Computed values

| Crystal | Symmetry | Case | Theory | Remark | net magnetic moment μ [μB per atom] |
|---|---|---|---|---|---|
| MnN₂Se₂ | P3̄m1 | under biaxial strain of -1.5% in the (0001) plane | r2SCAN+rVV10 | - | 0.60 |
| Ca3NiMnO6 | R-3c | -2.4% biaxial strain in the (11-20) plane | PBEsol+U | not the ground state | 0.45 |
| Pt₂CoMo | Pmm2 | moments alternating up-down-up-down | AM05 | - | 0.00 |
| Pt₅CrP | P4/mmm | moments aligned in the same direction | PBEsol | - | 0.46 |
| InRh₂Mn | P4/mmm | - | optB86b-vdW | - | 1.08 |
| CuFeAg₂P₂O₈ | P4̄ | +3% strain applied along the [001] axis | r2SCAN+rVV10 | - | 0.36 |
| AlMn₃Ta₂ | P4/mmm | - | vdW-DF-C09 | - | 0.35 |
| FeCaSrGeO₆ | F4̄3m | - | LDA+U | - | 0.43 |